Simulation summary

MnFeP2O8 [Pmn2_1, no. 31] by r²SCAN+U -> F_vib including zero-point energy at 50 K 92 meV/atom, F_vib including zero-point energy at 100 K 91 meV/atom, F_vib including zero-point energy at 200 K 84 meV/atom, F_vib including zero-point energy at 298 K 71 meV/atom, F_vib including zero-point energy at 600 K 1 meV/atom, F_vib including zero-point energy at 1000 K -143 meV/atom
Cu2PO4 [P-1, no. 2] by r2SCAN -> F_vib including zero-point energy at 50 K 79 meV/atom, F_vib including zero-point energy at 100 K 77 meV/atom, F_vib including zero-point energy at 200 K 66 meV/atom, F_vib including zero-point energy at 298 K 48 meV/atom, F_vib including zero-point energy at 600 K -40 meV/atom, F_vib including zero-point energy at 1000 K -209 meV/atom